DFT results

crystal & space group & case & theory & remark & result \\
\hline
(111)-oriented SrTiO3/CaZrO3 perovskite superlattice & - & 1 cation layers alternating with 1, unstressed Pc phase & PBEsol & not checked against measurements & wavenumber of the lowest-lying optic mode at the Brillouin-zone centre (40-atom cell, no LO–TO splitting) 81 cm-1; highest zone-centre optical phonon frequency in the 40-atom cell without LO-TO splitting 786 cm-1 \\
F-terminated α-cristobalite SiO2(101) (4.9 F nm⁻²) & - & etch step (*O)2SiF2 + CH3F(g) → (*O)SiF3 + *OCH3 (CH3F breaking the Si-O back bond; once the site has reacted with 1 HF), simulation box with 1.63 nm² in-plane area & r2SCAN+rVV10 & - & outward supercell dipole with surface-bound products minus that of the starting surface 0.15 e Å \\
CO* on C-precovered Mo(110), 8.9 C nm⁻² & - & slab area 1.12 × 10⁻¹⁴ cm² per cell & rev-vdW-DF2 & the surface itself rearranges; the layer rearranges into a higher form than its reference, and a lower one may exist; the layer has a lower arrangement that the search missed; may include a further rebuilding of the surface & net Bader charge of the adsorbate -1.17 e; work-function difference between the surface with and without the adsorbate 0.14 eV; highest adsorbate normal-mode frequency (harmonic approximation) 1167 cm-1 \\
Be-doped wurtzite ZnO with Be on 25% of cation sites & - & (0001) film, +3% epitaxial strain, one Zn36Be12O48 SQS supercell & r2SCAN & not checked against measurements & k_t² 13.5 % \\
the reaction CH3N* → CH3* + N* on Si-terminated Mo5Si3(110) & - & - & harmonic transition-state theory on RPBE//rev-vdW-DF2 & - & log10 of the forward rate coefficient in s⁻¹ at 200 °C -10.0; log10 of the forward rate coefficient in s⁻¹ at 300 °C -5.9; log10 of the forward rate coefficient in s⁻¹ at 400 °C -3.0; log10(k_rev/s⁻¹) at 300 °C, per site at unit coverages -4.9 \\
Gd on the Ga site at the 180° domain boundary on the (10-10) plane in wurtzite GaN & - & zigzag inversion domain boundary (IDB*), charge state q = 0, one defect per 99 Å² of wall, planar wall motion & PBEsol on r2SCAN+rVV10 geometries & not checked against measurements & energy barrier for the DW to step through the point defect, easy direction of motion 3.223 eV; energy barrier for the DW to step through the point defect, hard direction of motion 3.429 eV; overall activation energy for the domain wall to cross the defect, easier direction 3.425 eV; overall energy barrier for the domain wall to pass the defect, harder direction 3.446 eV; activation energy for motion of an equal area of pristine domain wall 3.305 eV \\
IGZO & P2/m, no. 10 & F_i–F_i, Ga and Zn ordered in rows, charge -1, spin 1/2, about Cs symmetry, nucleus: Zn with 6 O at 2.00 to 2.29 Å, 2.24 Å from the atom with the most spin & DD-PBE0 on HSE06 geometries & this charge is never the stable one; the sign means little, as η is near 1 & quadrupole coupling constant of ⁶⁷Zn -7.58 MHz \\
reaction Ru(CH3)Cp(CO)* → Ru(CH3)(CO)* + (Cp)* on Ru(0001) & - & - & rev-vdW-DF2 & DFT didn't follow the whole path & d(Ru–C) at the transition state for the bond being cleaved 2.16 Å; ν_imag of the transition state (magnitude, slab frozen) 27 cm-1; q_ads(TS), net Bader charge -0.59 e; zero-point energy contribution to the forward activation barrier -0.05 eV \\